First-principles data

DFT-PBEsol run on SrSb2 (space group P21/m), (010) surface, 10.8 Å film finished: average nearest-neighbor distance ⟨d_NN⟩ = 3.024 Å, slab thickness between the outermost nuclei = 9.078 Å, shortest interatomic contact = 2.814 Å
DFT-PBEsol run on CaPuO4 (space group R-3m), (11-20) surface, 5.8 Å film finished: average nearest-neighbor distance ⟨d_NN⟩ = 2.057 Å, slab thickness between the outermost nuclei = 4.122 Å, shortest interatomic contact = 1.907 Å
DFT-r2SCAN run on Ti2Co3Si (titanium cobalt silicide) (space group #194), (10-10)-oriented surface, 4.1 Å film finished: average nearest-neighbor distance ⟨d_NN⟩ = 2.378 Å, slab thickness between the outermost nuclei = 2.997 Å, shortest interatomic contact = 2.269 Å
HSE06+D3 run on CdI2 (space group R-3m), sheet, 3 layers finished: average nearest-neighbor distance ⟨d_NN⟩ = 3.002 Å, geometric thickness (center to center of the outermost atoms) = 17.52 Å, mean interlayer spacing ⟨d⟩ = 7.051 Å
DFT-PBEsol run on intermetallic SrPtIn, thin film exposing the (001) face, about 14 Å thick (on the ordered crystal's own axes), with Au for the outermost Pt finished: average nearest-neighbor distance ⟨d_NN⟩ = 2.792 Å, geometric thickness (center to center of the outermost atoms) = 12.90 Å, nearest-neighbor distance between a substituted site and the rest of the film = 2.669 Å
DFT-HSE06 run on Ag2GaBO4 (space group #82), (100)-oriented surface, 7.3 Å film finished: average nearest-neighbor distance ⟨d_NN⟩ = 1.696 Å, slab thickness between the outermost nuclei = 7.483 Å, shortest interatomic contact = 1.432 Å
DFT-r2SCAN run on Y3Ag8 (space group C2/m), (001) surface, 10.9 Å film finished: average nearest-neighbor distance ⟨d_NN⟩ = 2.917 Å, slab thickness between the outermost nuclei = 9.305 Å, shortest interatomic contact = 2.876 Å
DFT-PBEsol run on Rh2In2Sn, (10-10) film, about 8 Å thick (on the ordered crystal's own axes), with Ga for the outermost In finished: average nearest-neighbor distance ⟨d_NN⟩ = 2.517 Å, geometric thickness (center to center of the outermost atoms) = 5.940 Å, nearest-neighbor distance between a substituted site and the rest of the film = 2.425 Å
DFT-r2SCAN run on intermetallic TiCo2Al3 (space group #123), (110)-oriented surface, 6.0 Å film finished: average nearest-neighbor distance ⟨d_NN⟩ = 2.467 Å, slab thickness between the outermost nuclei = 4.166 Å, shortest interatomic contact = 2.380 Å
DFT-r2SCAN run on Ti2NAs (space group #160), (11-20)-oriented surface, 9.4 Å film finished: average nearest-neighbor distance ⟨d_NN⟩ = 2.143 Å, slab thickness between the outermost nuclei = 8.883 Å, shortest interatomic contact = 1.936 Å
DFT-PBEsol run on DyCuSi (dysprosium copper silicide) (space group #194), (11-20)-oriented surface, 6.1 Å film finished: average nearest-neighbor distance ⟨d_NN⟩ = 2.517 Å, slab thickness between the outermost nuclei = 4.208 Å, shortest interatomic contact = 2.304 Å
DFT-r2SCAN run on WAlO4 (tungsten aluminum oxide) (space group #65), (100)-oriented surface, 12.7 Å film finished: average nearest-neighbor distance ⟨d_NN⟩ = 1.824 Å, slab thickness between the outermost nuclei = 12.65 Å, shortest interatomic contact = 1.666 Å